First-principles data

copper dialuminide in I4/mcm, no. 140, Zr incorporated on the Al sublattice (ZrAl) / r2SCAN meta-GGA / local magnetic moment on Zr 0.0 Bohr magnetons / relaxation volume ΔV_rel 7.8 Å3 / d_min(Zr-Al) 2.79 angstrom / d_min(Zr-Cu) 2.85 angstrom